calcium nitride fluoride (Ca2NF) (Pmmn); HSE06; magnetization M 0.00 μ_B/atom